First-principles data

monoclinic NiAu5 (100) (C2/m, monoclinic), 8.7 Å thick by DFT-HSE06 → average DOS within approximately ±0.2 eV of the Fermi level 0.374 states/eV per atom
tetragonal BaCa (100) (P4/nmm, tetragonal), 14.0 Å thick by HSE12s → average DOS within approximately ±0.2 eV of the Fermi level 1.044 states/eV per atom